Calculated properties

Q: What does a test of r2SCAN+U's magnetic order (no splitting calculated) give for MgTi3O6 (space group R-3) (remark: not an altermagnet)?
A: The mean altermagnetic splitting in HSE06 is 0.000 eV.